First-principles data

Within r2SCAN+rVV10 shifted to the HSE06 gap, AuF3 (gold trifluoride) (#178) is found to have a no(589 nm) of 1.83 and a n (E ∥ c, λ = 589 nm) of 2.09.
Within DFT (r2SCAN), vanadium arsenide (V3As2) (#83) is found to have a volume-normalised absorption cross-section of a small spherical particle in water over 400–700 nm of 13 μm²/μm³ and a volume-normalised absorption cross-section of a small spherical particle in water over 700–1350 nm of 4.9 μm²/μm³.
Within DFT (r2SCAN), Ca3C3Se (#65) is found to have an average Bader volume per Ca atom of 14.6 Å³, an average Bader volume per C atom of 20.4 Å³ and an average Bader volume per Se atom of 42.2 Å³.
sodium thallium rhodium chloride (Na2TlRhCl6) (#146) was studied in r2SCAN+rVV10, where its electron effective mass equals 1.50 m_0.